Ba2ThZrO6 in C2/m by G₀W₀@r2SCAN, with spin-orbit coupling where it matters, averaged at 300 K, over all directions -> mean G₀W₀ electron effective mass 0.598 m₀
tetragonal Ir2Nb(1 1 8) surface in No. 141 by r2SCAN meta-GGA -> E_surf 2.75 J m⁻²
SbAsSe3 in P21/c by r2SCAN, on the structure from r2SCANh -> electronic contribution to the dielectric constant (r2SCAN) 7.69
monoclinic YCI in No. 12 by optB86b-vdW -> net magnetization 0.00 μ_B/atom
trigonal GaCoMn in No. 156 by r2SCAN, Reuss's bound at 300 K -> Reuss bulk modulus KR at 300 K (r2SCAN) 121.5 GPa
langasite-type ZrGa5La3O14 by Boltzmann equation in r2SCAN -> relative coherence contribution to the lattice thermal conductivity at 300 K (BTE, r2SCAN) 40.24 %, ratio of maximum to minimum directional lattice thermal conductivity at 300 K from the Boltzmann transport equation with the r2SCAN functional 1.45, κ_lat along the lowest-conductivity axis (T = 300 K, r²SCAN) 1.19 W m⁻¹ K⁻¹, average phonon linewidth-to-frequency ratio at 300 K from the Boltzmann transport equation with r2SCAN 3.65 %, isotropic average of the lattice thermal conductivity tensor at 300 K (Boltzmann transport, r2SCAN meta-GGA) 1.37 W m⁻¹ K⁻¹
18R-tin(IV) selenide by a photodiode's simulation (drift-diffusion, with HSE06's gap and AMSET on r2SCAN's bands) -> photodiode 3 dB bandwidth 3.53 GHz, η × f_3dB 3.53 GHz, saturation current density J_sat 277.7 A/cm², QE at 355 nm 100 %
trigonal ScY2N3 in No. 164 by Boltzmann equation in r2SCAN -> isotropic average of the lattice thermal conductivity tensor at 300 K (Boltzmann transport, r2SCAN meta-GGA) 11.84 W m⁻¹ K⁻¹, lowest principal lattice thermal conductivity at 300 K from the phonon Boltzmann equation with r2SCAN force constants 11.27 W m⁻¹ K⁻¹, ratio of maximum to minimum directional lattice thermal conductivity at 300 K from the Boltzmann transport equation with the r2SCAN functional 1.08, average phonon linewidth-to-frequency ratio at 300 K from the Boltzmann transport equation with r2SCAN 2.13 %, relative coherence contribution to the lattice thermal conductivity at 300 K (BTE, r2SCAN) 4.01 %
tetragonal CdHgCa2S4 in No. 121 by HSE06 hybrid DFT -> computed minimum vertical gap between the valence and conduction bands 2.70 eV, computed band gap including spin-orbit coupling 2.56 eV
scheelite-type barium molybdate(VI) by B3LYP -> electronic part of the relative permittivity (εel) 3.16, lowest zone-centre optical mode frequency 81 cm⁻¹, wavenumber of the highest vibrational mode at the Brillouin zone center with TO–LO splitting 914 cm⁻¹
Sr3Sn2O7 in Cmc21, (100) surface by r2SCAN meta-GGA -> ionization energy 4.35 eV
rhombohedral InZnAsSe in No. 160 by HSE06 hybrid DFT -> computed minimum vertical gap between the valence and conduction bands 0.98 eV
tetragonal ordered Ge0.75Si0.25 in No. 115 by r2SCAN meta-GGA -> κL along a at 300 K (BTE, r2SCAN) 58.14 W m⁻¹ K⁻¹, BTE-calculated b-direction phonon thermal conductivity κph at 300 K in r2SCAN 58.14 W m⁻¹ K⁻¹, lattice contribution to the c-axis thermal conductivity at 300 K from Boltzmann transport theory at the r2SCAN level 48.33 W m⁻¹ K⁻¹, Λ at κ_cum/κL = 0.5 (r2SCAN phonon BTE, 300 K) 438.0 nm, isotopically pure average lattice thermal conductivity at 300 K (r2SCAN, BTE) 64.08 W m⁻¹ K⁻¹, Γ_4ph/Γ_total of heat-carrying phonons at 300 K (r2SCAN, BTE) 7.0 %
orthorhombic AlPd2Ba in No. 59 by r2SCAN meta-GGA -> formation energy per atom -0.77 eV per atom
monoclinic ScMnO3 in No. 14 by r2SCAN meta-GGA -> net magnetization 0.00 μ_B/atom
HCl in Cmc21 by the Bethe-Salpeter equation for an X-ray absorption spectrum (on r2SCAN's bands) -> σ_abs at the first Cl K-edge XAS peak (BSE) 0.28 Mb
Cu3Mg2SbO6 in R-3c by r2SCAN meta-GGA -> shear modulus of elasticity 55 GPa, Young's modulus E 144 GPa
monoclinic CuBaSiTe3 in No. 7 by Boltzmann equation in r2SCAN -> r2SCAN coherence fraction κC/(κP + κC) at 300 K 39.41 %, ratio of maximum to minimum directional lattice thermal conductivity at 300 K from the Boltzmann transport equation with the r2SCAN functional 1.13, lowest principal lattice thermal conductivity at 300 K from the phonon Boltzmann equation with r2SCAN force constants 0.32 W m⁻¹ K⁻¹, average frequency-normalised phonon broadening at 300 K at the r2SCAN level 6.1 %, isotropic average of the lattice thermal conductivity tensor at 300 K (Boltzmann transport, r2SCAN meta-GGA) 0.34 W m⁻¹ K⁻¹
orthorhombic HfIr2Si in No. 63 by r2SCAN meta-GGA -> plasma energy ħω_p (r2SCAN) 3.30 eV, electrical resistivity of a square nanowire 8 nm wide at 300 K (r2SCAN) 41.5 μΩ-cm, Ziman resistivity ρe-ph at T = 77 K (r²SCAN) 10.66 μΩ-cm, Drude relaxation time at 300 K (r2SCAN) 8.0 fs, temperature coefficient of resistivity (TCR) due to electron-phonon scattering at 300 K 0.353 % per K, resistivity anisotropy ρ_max/ρ_min (r2SCAN) 2.90
Li4CuGa3 in P-4m2 by r2SCAN meta-GGA -> net magnetization 0.00 μ_B/atom
rhombohedral zinc orthogermanate (Zn2GeO4) in No. 148 by the Bethe-Salpeter equation (on r2SCAN's bands, from G0W0's gap) -> computed excitation energy of the lowest bright exciton (using the G0W0 quasiparticle gap) 4.57 eV
trigonal LBGO (LaGeBO5) in No. 144 by r2SCAN meta-GGA -> κL along a at 300 K (BTE, r2SCAN) 2.66 W m⁻¹ K⁻¹, BTE-calculated b-direction phonon thermal conductivity κph at 300 K in r2SCAN 2.66 W m⁻¹ K⁻¹, lattice contribution to the c-axis thermal conductivity at 300 K from Boltzmann transport theory at the r2SCAN level 4.83 W m⁻¹ K⁻¹, Λ at κ_cum/κL = 0.5 (r2SCAN phonon BTE, 300 K) 31.0 nm, isotopically pure average lattice thermal conductivity at 300 K (r2SCAN, BTE) 3.42 W m⁻¹ K⁻¹, Γ_4ph/Γ_total of heat-carrying phonons at 300 K (r2SCAN, BTE) 8.8 %
rhombohedral YTlS2 in No. 166 by r2SCAN+rVV10 -> density 5.76 g/cm3, atomization energy per atom 4.95 eV per atom
rhombohedral zinc carbodiimide (ZnCN2) in No. 166 by r2SCAN meta-GGA -> density 4.13 g/cm3, E_compound − E_competing phases 52 meV per atom, atomization energy per atom 4.76 eV per atom
CdGaAsS in R3m by HSE06 hybrid DFT -> formation energy per atom -0.60 eV per atom
tetragonal Nb2SrRbO6 in No. 123 by r2SCAN meta-GGA -> charge-current spin polarization Pj (majority spin positive) 0.00 %, lowest plasma frequency ωp along any direction 3.61 eV, largest principal plasma frequency 3.68 eV, ρ0λ 21.3 10⁻¹⁶ Ω m², resistivity–mean free path product along the most favorable axis 21.3 10⁻¹⁶ Ω m², resistivity times electron mean free path along the axis where the product is largest 21.4 10⁻¹⁶ Ω m²
Sr3Cu2Si3 in Amm2 by linear response in PBEsol -> λ 0.54
trigonal ZrGe2O6 in No. 162 by r2SCAN with independent particles and HSE06's gap, at 589 nm -> Δn at 589 nm (for hν < direct Eg) 0.003, refractive index n at 589 nm (below the direct band gap) 2.01
orthorhombic Ni3Np2Si5 in No. 72 by r2SCAN meta-GGA -> maximum atomic magnetic moment μ_max 3.50 μB, spontaneous magnetization 0.00 T, magnitude of the spin polarization at the Fermi level 0.00 %, energy change from FM to the most stable non-FM ordering -5 meV per magnetic atom
PbSnTeO6 in P-31c by r2SCAN meta-GGA -> volume 14.8 Å3/atom
tetragonal Sn2BeMgP4 in No. 82 by HSE06+D3 -> computed energy band gap 1.89 eV
trigonal Al2Mg2Te2Se3 in No. 164 by an optimally tuned hybrid with spin-orbit coupling -> computed energy band gap 2.88 eV